First-principles data

[r²SCAN+rVV10] TiBi4 (P4/mcc): total magnetic moment per atom = 0.00 μ_B/atom
[Boltzmann equation in PET-MAD, on a structure that the potential relaxed and DFT didn't] Cs2Zn3Se4 (Ibam), temperature: 300: MLIP-BTE fraction of phonon thermal conductivity arising from intermode tunneling at 300 K = 15.75 %, four-phonon scattering fraction for heat-carrying phonons at 300 K (BTE, MLIP) = 14.1 %, Λ50 at 300 K (phonon BTE, MLIP) = 11.9 nm, κL along a at 300 K (MLIP, BTE) = 1.07 W/(m K), bb component of the lattice thermal conductivity tensor at 300 K (BTE with MLIP force constants) = 1.01 W/(m K), phonon thermal conductivity along the c axis at 300 K from the BTE with an ML potential = 0.65 W/(m K)
[PBEsol] Mo2SiAs (P-6m2), (11-24) surface: surface formation energy = 2.34 J/m^2
[vdW-DF3-opt2] TcTe2 (C2/m, No. 12): E_form = -0.16 eV atom⁻¹
[r2SCAN] LiPo4Te3 (P4/nmm, No. 129): difference in reflectivity between polarization directions at a wavelength of 633 nm = 8 points
[r²SCAN+rVV10] Be2AsI (I-42d, No. 122): total magnetic moment per atom = 0.00 μ_B/atom
[r2SCAN] Fe2GeS4 (P-42m), (100) surface (remark: may be polar): surface formation energy = 0.67 J/m^2
[G0W0@r²SCAN (with r²SCAN's spin-orbit coupling added)] Sr4As2O (I4/mmm, No. 139): computed smallest direct gap from G0W0 with spin-orbit coupling = 2.38 eV, smallest vertical gap minus band gap by single-shot GW including spin-orbit effects = 0.06 eV
[r2SCAN] ScTiB4 (P6/mmm, No. 191): bulk modulus B0 = 225 GPa
[HSE06] CsSn3SiB7N7F11 (P1, No. 1): mean atomic volume = 16.4 Å³ per atom
[HSE06] MgTe9 (C2): computed band-gap energy = 1.13 eV
[r2SCAN] CaDy14SnS24 (R3, No. 146): mass per unit volume = 5.31 g/cm³
[Boltzmann equation in PET-MAD, on a structure that the potential relaxed and DFT didn't] Be2SiO4 (I-42d, No. 122), temperature: 300: orientationally averaged κph at T = 300 K from the BTE with MLIP force constants = 89.28 W/(m K), phonon thermal conductivity in the direction of highest conductivity at 300 K from Boltzmann transport calculations with an ML potential = 89.63 W/(m K), MLIP-BTE phonon thermal conductivity at 300 K, minimised over all directions = 88.56 W/(m K), ratio of maximum to minimum directional lattice thermal conductivity at 300 K from the Boltzmann transport equation with a machine learning interatomic potential = 1.01, isotopically pure mean κL at 300 K (MLIP, BTE) = 90.52 W/(m K), phonon ⟨Γ/ω⟩ at 300 K (MLIP, BTE) = 0.28 %
[r2SCAN] YGe2 (I41/amd, No. 141): total magnetic moment per atom = 0.00 μ_B/atom
[HSE06] In2S3 (I41/amd, No. 141): total magnetic moment per atom = 0.00 μ_B/atom
[r2SCAN] Ag2CdSiO4 (I-4, No. 82), (0 0 1) surface plane: surface formation energy = 0.62 J/m^2
[r2SCAN] Sc4HfP5 (P63/mmc, No. 194): total magnetic moment per atom = 0.00 μ_B/atom
[Boltzmann transport at a constant relaxation time (r²SCAN's bands fitted to HSE06's, with spin-orbit coupling)] LuAgMgTe3 (P63mc, No. 186), temperature: 600, bands: hse06, doping: 19: thermopower at n = 10¹⁹ cm⁻³ and T = 600 K within the constant scattering time approximation = -470 μV/K, electron conductivity effective mass at 600 K and a carrier concentration of 10¹⁹ cm⁻³ = 0.54 mₑ, complexity factor at 600 K under 10¹⁹ cm⁻³ electron doping = 6.8, peak thermoelectric power factor (PF) for electrons at 600 K with a constant relaxation time of 10 fs = 48.7 μW/(cm K²), peak thermoelectric power factor (PF) for electrons along the most favorable axis at 600 K with a constant relaxation time of 10 fs = 72.9 μW/(cm K²), thermoelectric power factor (PF) anisotropy ratio, best/worst axis, with electron doping optimized for the best axis (T = 600 K) = 151.5
[PBEsol] Cu21OTe16 (Pm, No. 6): shear modulus G = 22 GPa, tensile modulus = 59 GPa
[r²SCAN+rVV10] Ge4Te5 (P-3m1, No. 164): E_form = -0.03 eV atom⁻¹
[r2SCAN] Sc12Ti5N18 (P-1, No. 2): resistivity–mean free path product = 30.7 10⁻¹⁶ Ω m², ρ0λ along the optimal transport axis = 27.1 10⁻¹⁶ Ω m², ρλ figure of merit along the least favorable axis = 37.5 10⁻¹⁶ Ω m², current spin polarization P (majority minus minority) = 0.00 %
[HSE06] Bi2Sb2Te3 (R-3m, No. 166): computed band-gap energy = 0.00 eV
[HSE06 with independent particles, at long wavelengths] α-HgS (P3121, No. 152), wavelength: 193: n(0) (HSE06, IPA) = 2.51, static-limit birefringence Δn(0) at the HSE06 independent-particle level = 0.188; vs expt.: refractive index = 2.85 (red, hexagonal, at 589 nm, lower of two listed values), size of the birefringence = 0.359 (cinnabar, at 589 nm)
[r²SCAN+U] CuRhO2 (R-3m): E_form = -0.65 eV atom⁻¹